First-principles data

Calculations on the (01-12) surface of LuScO2 (space group R-3m) with r²SCAN (remark: on (01−12), with the saddle 0.19 eV below the gas) yield an activation barrier E_a for dissociative adsorption of H₂(g) calculated with the r2SCAN functional of 0 eV.